LAK on r2SCAN geometries run on a-InGaZnO4 cooled at a rate of 270 × 10¹² K/s, O atom (bonded to 1 In and 3 Zn; 3.68 Å from the defect) at interstitial H (charge +1; as a hydroxyl; nearest metals In at 2.7 Å, Zn at 2.8 Å, In at 2.8 Å, In at 3.1 Å and In at 3.1 Å) (remark: such values missed their lab check; a learned potential made the glass; includes a lasting rearrangement of the glass) finished: C_Q(¹⁷O) = 1.18 MHz